Within HSE06@PBE, trigonal ZrSiC₂ [P3m1] is found to have a computed bandgap energy of 0.97 eV.
Within PBEsol, cubic FeMgPbH₆ [F4̄3m] (remark: without LO-TO splitting) is found to have a highest-frequency Γ mode without LO–TO splitting of 1698 cm^-1.
Within RPBE, rhombohedral barium hypomanganate [R3̄m] (+1.5% strain applied along the [0001] axis) is found to have a maximum site-projected spin moment of 1.586 μ_B.
cubic perovskite caesium calcium fluoride was studied in PBE, where its effective mass of electrons equals 0.45 m0.
Within PBEsol, LiLaTi2O6 [I-42m] (remark: doubtful) is found to have a direction-averaged hole mass mh (harmonic mean) of 2.282 m0.
Within r2SCAN, monoclinic GaSbSTe₂ [Pm] (remark: doubtful: it includes the strain energy of another functional's geometry) is found to have an E_f of -0.23 eV atom⁻¹.
Within PET-OMAD-S (machine-learned potential), rhombohedral Al₂CdPdLi₄ [R3m] is found to have an elastic stiffness constant C44 of 24.37 GPa.
Within SCAN, tetragonal Ga₂CrSc [P4/mmm] (remark: not the ground state) is found to have a mean density of states in a window of roughly ±0.2 eV centred on EF of 0.698 states/eV per atom, an average Fermi velocity of 3.094 10⁵ m/s, a spin polarisation in the vicinity of the Fermi level of 29.21 % and a maximum site-projected spin moment of 2.788 μ_B.
InGa3Se3S [P3m1] was studied in LDA (VWN), where its computed bandgap energy equals 0.51 eV.
Within SevenNet-0 (machine-learned potential), rhombohedral HgPbSeTe [R3m] is found to have a bulk modulus K of 30 GPa.
trigonal TaNbS₂Se₂ [P3m1] (-1.5% (0001) biaxial strain) was studied in PBE, where its computed bandgap energy equals 0.00 eV.
trigonal ordered Sn₀.₂₅Si₀.₂₅Ge₀.₅ [P3m1] was studied in r2SCAN, where its softest optical mode frequency at q = 0 (negative if unstable) equals 54.71 cm^-1.
A 2D slab of calcium dichloride (uniaxial ΔL/L0 = -1.5% along the in-plane direction orthogonal to a shortest lattice vector) was studied in LDA, where its ionization energy equals 8.28 eV.
rhombohedral B₅NP₄ [R3m] was studied in MACE-MPA-0 (machine-learned potential) (remark: without LO-TO splitting), where its highest-frequency Γ mode without LO–TO splitting equals 810 cm^-1.
monoclinic Ga₄In₄P₅As₃ [Cm] (Cm ordering, 50% unlike pairs) was studied in PBE, where its computed minimum vertical band gap equals 0.282 eV.
Within r2SCAN, monoclinic VNbO₅ [Cm] (-3.6% (001) biaxial strain) is found to have a half-trace of the in-plane stress tensor (compression negative) of -10.01 GPa.